Calculated properties

Calculations on a neutral germanium vacancy defect (next to 2 Ge and 8 Nb) in WNb$_{4}$Ge$_{3}$ [C2/c] (simulation box of 32 atoms) with PBEsol (remark: doubtful: the average over energy may be far from the value at the Fermi level itself, and can even change the other way) yield a near-Fermi-level density of states (DOS, window half-width ≈ 0.4 eV) of 0.550 states/eV per atom.